The reaction Mg* + 2 HCl(g) + 2 THF(g) → Mg vacancy holding 2 H + MgCl2(THF)2(g) at a top Mg atom (originally bonded to 5 O) on bare MgO(100) (1.41 nm² cell) was studied in HSE06-D3(BJ)//r2SCAN+rVV10 (remark: not checked against measurements), where its energy of the overall reaction per atom removed equals -1.13 eV.

Within DFT-r2SCAN, ZrO2 (polar orthorhombic, No. 29) doped with Mg and Ta on 6.25% and 12.5% of the cation sites respectively (zero stress, one Zr26Ta4Mg2O64 SQS supercell, best unconstrained minimum-energy path found for switching 32 f.u.) (remark: not checked against measurements) is found to have a ΔEsw (switching barrier) of 31.9 meV per formula unit.

Within DFT-HSE06, Cl on O's site in amorphous In-Zn oxide (In:Zn = 2:1) (at an O site originally bonded to Zn at 1.87 Å, In at 2.04 Å, Zn at 2.05 Å) (remark: a learned potential made the glass; not checked against measurements; one site in one model; includes a lasting rearrangement of the glass) is found to have a Fermi level, counted upwards from the conduction band minimum, at which the ion takes two electrons and parts into a neutral O vacancy and a distant ion (charge +1) of 1.10 eV.

Within DFT-r2SCAN, sulfur trapped by the tungsten vacancy in Si2 W1 (I4/mmm) (S coordinated by 5 Si) is found to have a shortest sulfur-silicon distance of 2.07 Å and a distance from S to the nearest ideal W lattice site (vacant) of 0.85 Å.

The ligand transfer F* + AlCl(CH3)2 → CH3* + AlFCl(CH3), which hands CH3 to a top Al atom (originally bonded to 5 F) on fivefold-coordinated site on the α-AlF3 (01-12) surface (lateral cell area of 1.92 nm²) was studied in ωB97M-V//r2SCAN+rVV10 (remark: r2SCAN+rVV10 missed its lab check on barriers; a higher saddle may lie on the way; a lower path may exist; a more strongly bound state lies off this path; the saddle may be that of another motion), where its max_(i<j) (Ej − Ei) along the reaction path, including desorption equals 2.98 eV.

A pair made of gallium-site calcium and gallium-site lithium in wurtzite GaN (P63mc) (charge -2, spin 1/2, about Cs symmetry, nucleus: Ca with 5 N at 2.19 to 2.93 Å, part of the defect, 2.19 Å from the atom with the most spin) was studied in r2SCAN on HSE06 geometries, where its ⁴³Ca quadrupolar coupling constant CQ equals 1.80 MHz and its local spin population from Voronoi analysis equals 0.042 electrons.

The etch step (*Si)(*SiH)2SiH + Br2(g) → (*SiH)2SiHBr + *SiBr (Br2 breaking the Si-Si back bond) on H/Si(110) at a coverage of one H on every top-layer Si atom (periodic slab with a lateral area of 1.25 nm²) was studied in r2SCAN+rVV10, where its shorter of the two new Si-Br bond lengths in the product equals 2.27 Å and its interatomic distance of the longer newly formed Si-Br bond in the product equals 2.27 Å.

AlHF* → AlF* + H* on Al/Ru-terminated RuAl(110) was studied in harmonic transition-state theory on optB88-vdW//rev-vdW-DF2 (remark: the same calculation in rev-vdW-DF2 missed its lab check on barriers), where its 200 °C forward rate constant, log10(k/s⁻¹) equals 12.1, its 300 °C forward rate constant, log10(k/s⁻¹) equals 12.3 and its 400 °C forward rate constant, log10(k/s⁻¹) equals 12.5.

Within r2SCAN+rVV10, ZB GaN containing 25% strontium and 25% titanium (cation basis) (cell and ions relaxed to zero stress, single Ga24Sr12Ti12N48 SQS cell) is found to have a mean Bader net atomic charge on gallium of 1.58 e, a mean Bader net atomic charge on titanium of 1.99 e, a mean Bader net atomic charge on strontium of 1.44 e and a mean Bader net atomic charge on nitrogen of -1.65 e.

Ti diffusion along the Σ17 (530)[001] symmetric tilt grain boundary in bcc Mo was studied in DFT-r2SCAN (remark: this method missed its lab check), where its solute segregation energy from the preferred site in bulk molybdenum (negative for binding) equals 0.09 eV.

Within r2SCAN molecular dynamics, a recoil event initiated on the tungsten sublattice of S2 W1 (2H, bonded to 6 S, 150-atom periodic cell, 0 K, lattice optimised with r2SCAN+rVV10, four-index PKA direction [-1 0.5 0.5 0.29], 24° from the closest bond, path 1.0 Å from the S atom lying 2.2 Å ahead) (remark: not checked against measurements; from the kinematics of one head-on collision with a free atom) is found to have a minimum incident Xe ion energy to transfer the threshold displacement energy (any surviving defect) of 20.3 eV and a knock-on threshold Eth (incident electron energy, any stable defect) of 885 keV.

Within BEEF-vdW on rev-vdW-DF2 geometries, an ordered monolayer of the carboxylic acid C5H10O2 (R-COOH → RCOO* + ½ H2, R = butyl) on bare CoSi2(111), ending in a Si-Co-Si trilayer (remark: not checked against measurements; a small difference, which magnifies errors) is found to have a reaction energy ΔEr per molecule inserted into the monolayer (from 3.28 to 4.10 molecules/nm², negative if downhill) of -2.1 eV.

A surface Si atom (bonded to 4 O, and to N of the adsorbate; 1.2 Å below the adsorbate-free surface's top heavy atom) beside intact adsorbed Hf(NEtMe)4 on F-terminated amorphous SiO2 (4.1 F nm⁻²) (at a coverage of 0.69/nm²) was studied in r2SCAN on r2SCAN+rVV10 geometries (remark: one small patch, and a learned potential made the glass; the surface is metastable, as it has a lower form), where its Q_Bader of Si (ground state) equals 3.21 e and its Bader charge of Si with the core hole (hole charge included) equals 3.25 e.

the gas-phase protolysis Pt(MeCp)(CH3)3 + PH3 → Pt(MeCp)(CH3)2(PH2) + CH4 was studied in ωB97X-D3(BJ), where its Δ‡S at 298 K and 1 bar (singlet PES, referenced to separated reactants) equals -157.3 J/(mol K) and its ZPE(TS) − ΣZPE(isolated reactants) for the singlet path equals 0.5 kJ mol⁻¹.

Within RPBE on rescaled PBEsol geometries, the open step edge parallel to [1-100] between (0001) terraces of Ti (P63/mmc) (not reconstructed, height of one monolayer) (remark: not checked against measurements; fitted to a few narrow terraces) is found to have a prefactor A of the repulsive energy per unit length A/w² between steps a distance w apart of 300 meV Å.

Within PBEsol with a finer k-mesh on r2SCAN+rVV10 geometries, a ferroelectric Pca2_1 HfO2(001) film sandwiched between Mo(110) electrodes under short-circuit conditions (8 cation planes thick, bcc Mo strained to fit the film, abrupt single-domain model, polarization counted from cubic fluorite, with 1/2 O added and 1/2 H added for each outermost cation at its top interface) (remark: not checked against measurements) is found to have an energy of the up-polarized state relative to the down-polarized state of -0.06 J/m^2.